* CsRbI2O6 [Pm]: HSE06 mean distance from the Rb site to its 12 nearest neighbours 3.316 Å